Computed values

crystal  space group  system  method  remark  result
Heusler NbCo<sub>2</sub>Ga  -  cadmium substitutional on gallium, 1 of 8 replaced  r²SCAN+rVV10  -  DOS near E<sub>F</sub> (about ±0.4 eV) 0.324 states/eV per atom; spin polarisation near the Fermi level 61.97 %; cell spin magnetic moment 15 Bohr magnetons; highest spin moment of any atom 1.124 Bohr magnetons
V3PtN  C2/m  (100) surface, 4.4 Å film  r2SCAN  -  WF 4.8 eV
ordered GaTe<sub>0.5</sub>S<sub>0.5</sub>  Cm  neutral tellurium antisite on the sulfur site (site 3 of 3), pure-element reservoirs, 36-atom supercell  HSE06+D3(BJ)  doubtful: it includes the strain energy of another functional's geometry  ΔE<sub>f</sub> 0.8 eV
In<sub>4</sub>Ga<sub>4</sub>PSb<sub>7</sub>  Pm  lead substitutional on gallium (site 1 of 4), 1 of 8 replaced  r²SCAN+SOC  doubtful: it includes the strain energy of another functional's geometry  ΔE<sub>sub</sub> 1.1 eV
Co<sub>8</sub>Si (110)  I4/mmm  5.2-Å-thick slab  r2SCAN  -  average nearest-neighbour interatomic distance 2.433 Å; height difference between the highest and lowest nuclei in the film 3.430 Å; separation of the closest pair of atoms 2.423 Å
K<sub>2</sub>HgTe<sub>2</sub> (010)  C2/m  14.1-Å-thick slab  r²SCAN+D3(BJ)-ATM  -  electron affinity χ 2.8 eV
Sc<sub>2</sub>HfIr<sub>9</sub>  P4/mmm  neutral boron at an interstitial site, 24-atom supercell  TM  -  DOS near E<sub>F</sub> (about ±0.4 eV) 0.740 states/eV per atom
BiSbTe<sub>3</sub>  -  freestanding sheet  PBEsol+D3  -  calculated bandgap energy 0.7 eV